[r²SCAN ΔSCF on r²SCAN+rVV10 geometries] clean C54-TiSi2(001) slab, surface Ti atom (bonded to 2 H and 8 Si; level with the adsorbate-free surface's top heavy atom) beside intact adsorbed H2, coverage 0.64 × 10¹⁴ cm⁻² (remark: its lab check passed, but had no case like this; the thin slab distorts; the surface is metastable, as it has a lower form): Ti 2p3/2 relative binding energy (substrate line set to zero) = 0.37 eV, initial-state part of BE(Ti 2p3/2) − BE(substrate Ti 2p3/2) = 0.67 eV, Ti 2p3/2 final-state shift vs. the substrate line = -0.30 eV
[r²SCAN ΔSCF on r²SCAN+rVV10 geometries] bare TiN(100), surface Ti atom (bonded to 5 N, and to O of the adsorbate; 0.1 Å below the adsorbate-free surface's top heavy atom; one of 2 alike) beside intact adsorbed hexafluoroacetylacetone (enol), coverage 0.86 per nm² (remark: its lab check passed, but had no case like this; at best metastable, as a reacted form is lower): Ti 2p3/2 relative binding energy (substrate line set to zero) = 0.27 eV, initial-state part of BE(Ti 2p3/2) − BE(substrate Ti 2p3/2) = 0.35 eV, Ti 2p3/2 final-state shift vs. the substrate line = -0.08 eV